DFT results

| formula | theory | remark | result | lab value |
|---|---|---|---|---|
| VN/4H-SiC(0001) contact | r2SCAN with HSE06 band edges | this method failed its lab check | Φ_Bn 1.85 eV; Φ_Bp 1.29 eV | - |
| Nb5Te4 on 3C-SiC(110) | r2SCAN with HSE06 band edges | this method failed its lab check | Φ_Bn 0.55 eV; Φ_Bp 1.68 eV | - |
| monolayer WSSe (S side down) on a VS2 electrode | r2SCAN+rVV10 with HSE06 band edges | this method failed a lab check: a barrier's change between two contacts, against spectra | Φ_Bn 1.423 eV; Φ_Bp 0.507 eV | - |
| VPd3/InGaP2(001) contact | r2SCAN with HSE06 band edges | this method failed its lab check | Φ_Bn 1.02 eV; Φ_Bp 0.71 eV | - |
| Hf2Si/Si(111) contact, with segregated Se | r2SCAN with HSE06 band edges | this method failed its lab check | Φ_Bn 0.33 eV; Φ_Bp 0.79 eV | - |
| Pt2Si/β-Ga2O3(100) contact | r2SCAN with HSE06 band edges | this method failed its lab check | Φ_Bn 0.45 eV; Φ_Bp 3.74 eV | - |
| Co(0001) on TiO2(101) (rutile structure) | r2SCAN+rVV10 with HSE06 band edges | - | Φ_Bn 0.48 eV | - |
| cubic Nb3Pt(100)/orthorhombic perovskite NaMgF3(101) stack | r2SCAN+rVV10 with HSE06 band edges | this method failed a lab check: a barrier's change between two metals on one substrate | Φ_Bn 2.95 eV; Φ_Bp 6.66 eV | - |
| MgIr2 on 6H-SiC(0001) | r2SCAN with HSE06 band edges | this method failed its lab check | Φ_Bn 1.37 eV; Φ_Bp 1.54 eV | - |
| orthorhombic AuSn4(110)/4H-CdBr2(0001) [4H polytype] stack | r2SCAN+rVV10 with HSE06 band edges | this method failed a lab check: a barrier's change between two metals on one substrate | Φ_Bn 0.33 eV; Φ_Bp 3.56 eV | - |
| cubic LaRu2(110)/α-Li3N(10-10) stack | r2SCAN+rVV10 with HSE06 band edges | this method failed a lab check: a barrier's change between two metals on one substrate | Φ_Bn 0.00 eV; Φ_Bp 2.01 eV | - |
| Pm-3m MgAu(111) on Pa-3 RuS2(100) | r2SCAN+rVV10 with HSE06 band edges | this method failed a lab check: a barrier's change between two metals on one substrate | Φ_Bn 0.20 eV; Φ_Bp 1.55 eV | - |
| cubic LuPd(111)/monoclinic CaTiSiO5(100) stack | r2SCAN+rVV10 with HSE06 band edges | this method failed a lab check: a barrier's change between two metals on one substrate | Φ_Bn 0.34 eV; Φ_Bp 4.40 eV | - |
| YS/c-BN(110) contact | r2SCAN with HSE06 band edges | this method failed its lab check | Φ_Bn 2.04 eV; Φ_Bp 3.74 eV | - |
| monolayer MoSi2N4 on a graphite electrode | r2SCAN+rVV10 with HSE06 band edges | this method failed a lab check: a barrier's change between two contacts, against spectra | Φ_Bn 0.953 eV; Φ_Bp 1.424 eV | - |
| Y5Si3/Si(111) contact, with segregated Ge | r2SCAN with HSE06 band edges | this method failed its lab check | Φ_Bn 0.30 eV; Φ_Bp 0.82 eV | - |
| monolayer PdSe2 on an Os(10-10) electrode | r2SCAN+rVV10 with HSE06 band edges | the sheet didn't stay whole; this method failed a lab check: a barrier's change between two contacts, against spectra | Φ_Bn 1.073 eV; Φ_Bp 1.172 eV | - |
| a-P0.6Hf0.4O2.3/4H-SiC stack | r2SCAN with hybrid band edges | a learned potential made the glass; this method failed a lab check: barrier for electrons | conduction band offset (CBO, P0.6Hf0.4O2.3 relative to 4H-SiC) 2.921 eV | - |
| R-3m PdCoO2(0001) on R-3m MgB9N(0001) | r2SCAN+rVV10 with HSE06 band edges | this method failed a lab check: a barrier's change between two metals on one substrate | Φ_Bn 1.25 eV; Φ_Bp 1.11 eV | - |
| HfSi2/Si(110) contact | r2SCAN with HSE06 band edges | this method failed its lab check | Φ_Bn 0.49 eV; Φ_Bp 0.63 eV | HfSi2 on Si: Schottky barrier for electrons = 0.54 eV (n-type Si) |
| Nb2AlC/N-terminated diamond(100) contact | r2SCAN with HSE06 band edges | this method failed its lab check | Φ_Bn 3.41 eV; Φ_Bp 1.89 eV | - |
| ScCo on GaSb(110) | r2SCAN with HSE06 band edges | this method failed its lab check | Φ_Bn 0.15 eV; Φ_Bp 0.39 eV | - |
| TaB/AlGaN2(10-10) contact | r2SCAN with HSE06 band edges | this method failed its lab check | Φ_Bn 1.67 eV; Φ_Bp 2.52 eV | - |
| YNi/CdZnTe2(001) contact | r2SCAN with HSE06 band edges | this method failed its lab check | Φ_Bn 0.36 eV; Φ_Bp 1.12 eV | - |